Simulation summary

VTiSi2 (Cmmm), Hf substituting for V, 1 in 8
functional: r2SCAN
substitution energy: 0.0 eV

natrotantite (Na$_2$Ta$_4$O$_{11}$), Li substituting for Na, 1 out of 4
functional: MACE-MPA-0 (machine-learned potential)
substitution energy: 0.0 eV

Hf3CN2 (P2/m), S substituting for N (site 2 of 3), 1 in 8
functional: SevenNet-0 (machine-learned potential)
substitution energy: 1.6 eV

NbW$_2$S$_6$, Cl substituting for S (next to 1 Nb and 2 W) in a sheet, 1 out of 30
functional: PBEsol
substitution energy: -0.3 eV

costibite CoSbS (Pmn2$_1$), Mn substituting for Co, 1 out of 8
functional: r2SCAN
remark: doubtful: it includes the strain energy of another functional's geometry
substitution energy: 0.4 eV

MgCdSnSiO6 (R3), Au substituting for Mg, 1 in 4
functional: LDA
remark: doubtful: it includes the strain energy of another functional's geometry
substitution energy: 8.2 eV

rock-salt ZrN (Fm-3m), S substituting for N, 1 in 16
functional: PBEsol
remark: doubtful
substitution energy: 2.4 eV

InGa$_5$P$_2$As$_4$ (P3m1), Zn substituting for Ga (site 5 of 5), 1 out of 15
functional: PET-OMat-S (machine-learned potential)
substitution energy: 0.4 eV

WTe$_2$ (Pmn2$_1$), Cl substituting for Te (site 3 of 4), 1 out of 16
functional: r²SCAN+rVV10
remark: doubtful: it includes the strain energy of another functional's geometry
substitution energy: -0.5 eV

eta-Zr$_4$Pd$_2$O, N substituting for O, 1 out of 4
functional: PBE
remark: doubtful: it includes the strain energy of another functional's geometry
substitution energy: 1.4 eV

Ag$_5$O$_6$I (R-3c), Cu substituting for Ag (9-fold site), 1 out of 10
functional: MACE-MPA-0 (machine-learned potential)
substitution energy: 0.0 eV

ordered Hf$_{0.5}$Zr$_{0.5}$O$_2$ (P2$_1$), Y substituting for Zr, 1 out of 4
functional: PBEsol
remark: doubtful: it includes the strain energy of another functional's geometry
substitution energy: 2.4 eV

ordered Ga$_{0.625}$Al$_{0.375}$Se (P3m1), Sn substituting for Al (site 3 of 3), 1 out of 9
functional: PBE+D3(BJ)
substitution energy: 1.7 eV

half-Heusler LiMgP, Se substituting for P, 1 out of 16
functional: PET-OMat-S (machine-learned potential)
substitution energy: -0.7 eV

CoPtNi (P3m1), Cu substituting for Pt, 1 in 9
functional: PBE
remark: doubtful
substitution energy: 0.2 eV

ordered MoSe$_{0.5}$Te$_{1.5}$ (P3m1), P substituting for Te (site 3 of 3), 1 out of 12
functional: rev-vdW-DF2
substitution energy: 0.4 eV

HfTaC$_2$ (P4/mmm), F substituting for C (next to 2 Hf and 4 Ta), 1 out of 16
functional: LDA
remark: doubtful: it includes the strain energy of another functional's geometry
substitution energy: -2.3 eV

α-GeTe, Ga substituting for Ge, 1 out of 16
functional: PBEsol
remark: doubtful
substitution energy: -0.1 eV

TiMoTe$_4$ (P-6m2), Sb substituting for Te (next to 3 Mo), 1 out of 16
functional: rev-vdW-DF2
substitution energy: 1.0 eV

A15 Mo3Al (Pm-3n), Ge substituting for Al, 1 in 8
functional: PET-OMat-S (machine-learned potential)
substitution energy: 0.0 eV

CdMg2ZnO4 (Amm2), In substituting for Zn, 1 in 4
functional: PBEsol
substitution energy: 0.4 eV

PtNiSi$_2$ (Pmn2$_1$), Fe substituting for Ni, 1 out of 8
functional: PET-OMat-S (machine-learned potential)
substitution energy: 0.0 eV

TaMoSe$_4$, Cl substituting for Se (next to 1 Mo and 2 Ta) in a sheet, 1 out of 24
functional: optB88-vdW
remark: doubtful: it includes the strain energy of another functional's geometry
substitution energy: -1.2 eV

RbSn₂AsBr₂ (P6̄m2), S substitutional on Br (S_{Br}), 1 in 8
functional: PBEsol
remark: doubtful
substitution energy: 0.9 eV

FeSb$_3$ skutterudite, Bi substituting for Sb, 1 out of 24
functional: PBE
remark: doubtful: it includes the strain energy of another functional's geometry
substitution energy: 0.4 eV

chalcopyrite CuBS$_2$, Si substituting for B, 1 out of 8
functional: PBE
remark: doubtful: it includes the strain energy of another functional's geometry
substitution energy: 1.7 eV

NaCl-type NaH, Sn substituting for Na, 1 out of 16
functional: SCAN
remark: doubtful: it includes the strain energy of another functional's geometry
substitution energy: 3.8 eV

ordered Hf$_{0.5}$Zr$_{0.5}$S$_2$ (P-3m1), Al substituting for Zr, 1 out of 4
functional: PBE+D3(BJ)
substitution energy: 3.2 eV

MnBi2Te4, Al substituting for Mn in a sheet, 1 in 4
functional: MACE-MPA-0+D3(BJ) (machine-learned potential)
substitution energy: -0.4 eV

InTe (P6$_3$/mmc), Pb substituting for In, 1 out of 16
functional: r²SCAN+rVV10
remark: doubtful: it includes the strain energy of another functional's geometry
substitution energy: 1.1 eV

Pt (Fm-3m), substitutional Ag, 1 out of 27
functional: SCAN
remark: doubtful: it includes the strain energy of another functional's geometry
substitution energy: 0.1 eV

2H-WSSe, Cl substituting for Se, 1 out of 8
functional: LDA
remark: doubtful: it includes the strain energy of another functional's geometry
substitution energy: 0.7 eV